First-principles data

According to r²SCAN on r²SCAN+rVV10 geometries, intact adsorbed SF4 on hydroxylated monoclinic HfO2(-111), with 2.3 terminal OH and 2.3 bridging OH per nm² (coverage 0.76 per nm²) (remark: partly dissociated, with a bond stretched by over 18%; at best metastable, as a reacted form is lower) has a change in the vacuum energy level from the adsorbate-free to the adsorbate-covered surface of 0.00 eV.